When TiZrCN (R3m) is calculated with WC, the density of states within about 0.4 eV of the Fermi level is 0.300 states/eV per atom. When CaYNi2As2 (P-3m1) is calculated with WC, the density of states within about 0.4 eV of the Fermi level is 0.565 states/eV per atom. When the neutral point defect V<sub>K</sub> in K<sub>4</sub>AgAuP<sub>2</sub> (C2/m) (supercell size: 32 atoms) is calculated with r2SCAN+D3(BJ), the calculated widest gap near the Fermi level is 1.224 eV and the calculated gap between filled and empty levels is 0.000 eV. When Ga substituting for Te in SnTeS4 (Pmn21) (1 in 4) is calculated with DFT (LDA) (remark: doubtful: it includes the strain energy of another functional's geometry), the substitution energy is -1.24 eV. We ran DFT-PBEsol on BaAg<sub>2</sub>Zn<sub>2</sub> (Fmmm) and found that its bulk modulus is 55 GPa. We ran hybrid DFT (HSE06) on Fe<sub>2</sub>Pd<sub>8</sub>Ag(100) surface (C2/m) (film thickness 19.8 Å) and found that its magnetic moment is 0.86 μB/atom. We ran HSEsol on Co<sub>4</sub>Ni<sub>3</sub>(0001) surface (P6<sub>3</sub>/m) (film thickness 7.9 Å) and found that its magnetic moment is 1.50 μB/atom. When a (010) thin film of Mg<sub>2</sub>NiGa<sub>3</sub> (ca. 8 Å thick, in the ordered crystal's own setting, outermost Mg sites occupied by Li) is calculated with vdW-DF2, the work function is 3.75 eV.